First-principles data

Within r2SCAN, for the best-conducting or the mean polarisation, Sc4Sb3Se (space group Cmmm) (remark: above a zero of ε1 at 0.80 eV that is too damped to count) is found to have a first plasmon energy Ep (best-conducting or mean polarisation) of 16.10 eV. Ta4BTe8 (space group Pbam) was studied in r2SCAN+rVV10, for the best-conducting or the mean polarisation (remark: above a zero of ε1 at 0.64 eV that is too damped to count), where its first plasmon energy Ep (best-conducting or mean polarisation) equals 19.48 eV. Ti4Mn3Pt (space group Pmmm) was studied in r2SCAN, for the best-conducting or the mean polarisation (remark: above a zero of ε1 at 0.88 eV that is too damped to count), where its first plasmon energy Ep (best-conducting or mean polarisation) equals 14.90 eV. Within r2SCAN, for the best-conducting or the mean polarisation, Ni3Bi2S2 (space group C2/m) (remark: above a zero of ε1 at 1.60 eV that is too damped to count) is found to have a first plasmon energy Ep (best-conducting or mean polarisation) of 19.20 eV. Ca4InO5 (space group I4/m) (wavelength: 633, thickness: 10) was studied in PBEsol, for the best-conducting or the mean polarisation, where its first plasmon energy Ep (best-conducting or mean polarisation) equals 1.69 eV and its threshold energy for interband transitions to give ε″ = 1 (most conductive or averaged polarisation) equals 3.35 eV. Ti4GaC3 MAX phase was studied in r2SCAN, for the best-conducting or the mean polarisation (remark: above a zero of ε1 at 0.88 eV that is too damped to count), where its first plasmon energy Ep (best-conducting or mean polarisation) equals 12.31 eV. Within r2SCAN, for the best-conducting or the mean polarisation, Sc2CBi (space group P6_3/mmc) (remark: above a zero of ε1 at 3.46 eV that is too damped to count) is found to have a first plasmon energy Ep (best-conducting or mean polarisation) of 6.60 eV. Within r2SCAN, for the best-conducting or the mean polarisation, MgAl7 (space group Fm-3m) is found to have a first plasmon energy Ep (best-conducting or mean polarisation) of 15.51 eV. Within r2SCAN+rVV10, for the best-conducting or the mean polarisation, CsPd2Sb (space group P63/mmc) (remark: above a zero of ε1 at 3.17 eV that is too damped to count) is found to have a first plasmon energy Ep (best-conducting or mean polarisation) of 12.77 eV. Within r2SCAN+rVV10, for the best-conducting or the mean polarisation, RbSn2Sb2 (space group R-3m) (remark: above a zero of ε1 at 0.46 eV that is too damped to count) is found to have a first plasmon energy Ep (best-conducting or mean polarisation) of 11.49 eV. Within r2SCAN, for the best-conducting or the mean polarisation, HfZrTi2Sb2 (space group I4mm) (remark: above a zero of ε1 at 0.58 eV that is too damped to count) is found to have a first plasmon energy Ep (best-conducting or mean polarisation) of 17.52 eV. Within r2SCAN, for the best-conducting or the mean polarisation, Hf5Ge3N (space group P6_3/mcm) (remark: above a zero of ε1 at 1.39 eV that is too damped to count) is found to have a first plasmon energy Ep (best-conducting or mean polarisation) of 18.77 eV. BaNb4O6 (space group P4/mmm) was studied in r2SCAN, for the best-conducting or the mean polarisation (remark: above a zero of ε1 at 0.85 eV that is too damped to count), where its first plasmon energy Ep (best-conducting or mean polarisation) equals 13.40 eV. PdSbSe (space group P213) was studied in r2SCAN, for the best-conducting or the mean polarisation (remark: above a zero of ε1 at 0.31 eV that is too damped to count), where its first plasmon energy Ep (best-conducting or mean polarisation) equals 6.22 eV. Within r2SCAN+rVV10, for the best-conducting or the mean polarisation, Cu3TeSe4 (space group Cmmm) (remark: above a zero of ε1 at 3.67 eV that is too damped to count) is found to have a first plasmon energy Ep (best-conducting or mean polarisation) of 18.82 eV. GaSnBi (space group I4mm) was studied in r2SCAN+rVV10, for the best-conducting or the mean polarisation, where its first plasmon energy Ep (best-conducting or mean polarisation) equals 13.52 eV. Within r2SCAN, for the best-conducting or the mean polarisation, ZrTiC (space group C2/m) (remark: above a zero of ε1 at 1.94 eV that is too damped to count) is found to have a first plasmon energy Ep (best-conducting or mean polarisation) of 17.06 eV. LaCoSiN (space group P4/nmm) was studied in r2SCAN, for the best-conducting or the mean polarisation (remark: above a zero of ε1 at 2.04 eV that is too damped to count), where its first plasmon energy Ep (best-conducting or mean polarisation) equals 13.90 eV. Within r2SCAN, for the best-conducting or the mean polarisation, VCrB4 (space group P6/mmm) (remark: above a zero of ε1 at 0.73 eV that is too damped to count) is found to have a first plasmon energy Ep (best-conducting or mean polarisation) of 10.05 eV. Within r2SCAN, for the best-conducting or the mean polarisation, antiperovskite Fe3RhN (wavelength: 5000, thickness: 10) (remark: above a zero of ε1 at 0.59 eV that is too damped to count) is found to have a first plasmon energy Ep (best-conducting or mean polarisation) of 9.29 eV. Within r2SCAN, for the best-conducting or the mean polarisation, ScTc (space group Pmma) (remark: above a zero of ε1 at 2.11 eV that is too damped to count) is found to have a first plasmon energy Ep (best-conducting or mean polarisation) of 10.80 eV. Within r2SCAN, for the best-conducting or the mean polarisation, NaTl (space group Cmcm) is found to have a first plasmon energy Ep (best-conducting or mean polarisation) of 9.54 eV. Sc3Tc (space group P6_3/mmc) was studied in r2SCAN, for the best-conducting or the mean polarisation (remark: above a zero of ε1 at 0.41 eV that is too damped to count), where its first plasmon energy Ep (best-conducting or mean polarisation) equals 9.56 eV. Within r2SCAN, for the best-conducting or the mean polarisation, Fe5Si2B (space group I4/mcm) (remark: above a zero of ε1 at 1.83 eV that is too damped to count) is found to have a first plasmon energy Ep (best-conducting or mean polarisation) of 21.50 eV. Within r2SCAN, for the best-conducting or the mean polarisation, Ag5Al3 (space group C2/m) is found to have a first plasmon energy Ep (best-conducting or mean polarisation) of 9.91 eV. Ca7LaN3 (space group P3m1) was studied in r2SCAN, for the best-conducting or the mean polarisation (remark: above a zero of ε1 at 2.09 eV that is too damped to count), where its first plasmon energy Ep (best-conducting or mean polarisation) equals 10.40 eV. Sc3Al (space group P6_3/mmc) was studied in r2SCAN, for the best-conducting or the mean polarisation (remark: above a zero of ε1 at 0.62 eV that is too damped to count), where its first plasmon energy Ep (best-conducting or mean polarisation) equals 13.86 eV. Within r2SCAN+rVV10, for the best-conducting or the mean polarisation, Cs2HgSbBr6 (space group Fm-3m) (wavelength: 633, thickness: 10) is found to have a first plasmon energy Ep (best-conducting or mean polarisation) of 0.98 eV and a threshold energy for interband transitions to give ε″ = 1 (most conductive or averaged polarisation) of 1.09 eV. Ti4MoN4 (space group I4/m) was studied in r2SCAN, for the best-conducting or the mean polarisation (remark: above a zero of ε1 at 4.19 eV that is too damped to count), where its first plasmon energy Ep (best-conducting or mean polarisation) equals 13.42 eV. RbNi4As3 (space group P4/mmm) was studied in r2SCAN+rVV10, for the best-conducting or the mean polarisation (remark: above a zero of ε1 at 3.98 eV that is too damped to count), where its first plasmon energy Ep (best-conducting or mean polarisation) equals 14.15 eV. Within PBEsol, for the best-conducting or the mean polarisation, Y4Pd3Ga16 (space group P4/mmm) (wavelength: 633, thickness: 10) (remark: above a zero of ε1 at 0.70 eV that is too damped to count) is found to have a first plasmon energy Ep (best-conducting or mean polarisation) of 13.77 eV. Lu2Mo2C3 (space group C2/m) was studied in r2SCAN, for the best-conducting or the mean polarisation (remark: above a zero of ε1 at 1.41 eV that is too damped to count), where its first plasmon energy Ep (best-conducting or mean polarisation) equals 18.37 eV.